{"formula": "IrSi₄Ti₃", "sg": "Pm", "case": "Bi replacing Si (site 4 of 4), dopant: Bi, 12.5%", "xc": "optB86b-vdW", "average DOS within approximately ±0.4 eV of the Fermi level [states/eV per atom]": 0.621}
{"formula": "Cl₆Tl₂W", "sg": "Fm3̄m", "case": "neutral W-on-Tl antisite defect, 36-atom simulation cell", "xc": "r2SCAN+SOC", "average DOS within approximately ±0.4 eV of the Fermi level [states/eV per atom]": 0.687}
{"formula": "InNP₃Y₃", "sg": "P4/mmm", "xc": "SCAN", "average DOS within approximately ±0.4 eV of the Fermi level [states/eV per atom]": 0.186}
{"formula": "B2 AuMg", "sg": "Pm3̄m", "xc": "vdW-DF-cx", "average DOS within approximately ±0.4 eV of the Fermi level [states/eV per atom]": 0.277}
{"formula": "CsCl-type LaZn", "sg": "Pm-3m", "xc": "DFT (PBEsol)", "average DOS within approximately ±0.4 eV of the Fermi level [states/eV per atom]": 0.916}
{"formula": "B₂C₃Th₃", "sg": "P2/m", "case": "O replacing B, site fraction 1/8", "xc": "DFT (PBEsol)", "average DOS within approximately ±0.4 eV of the Fermi level [states/eV per atom]": 0.346}
{"formula": "Al₅Ni₃", "sg": "C2/m", "case": "Cd replacing Al (next to 7 Al and 5 Ni), site fraction 1/20", "xc": "DFT (r2SCAN)", "average DOS within approximately ±0.4 eV of the Fermi level [states/eV per atom]": 0.380}
{"formula": "Ag₃In₈Ni", "sg": "P422", "xc": "DFT (PBE)", "average DOS within approximately ±0.4 eV of the Fermi level [states/eV per atom]": 0.416, "ΔH_mix relative to AgIn₂ (I4/mcm) and NiIn₂ (I4/mcm) [meV per atom]": 16.17}